{"formula": "TiN(111), with a full layer of NH in the places of the next N", "case": "reaction N-H* + AlMe2(OiPr) → N-AlMe(OiPr)* + CH4 (first ligand exchange), 0.93 nm² supercell", "xc": "r2SCAN+rVV10", "product-state bond length of the newly formed Al–N bond [Å]": 1.88}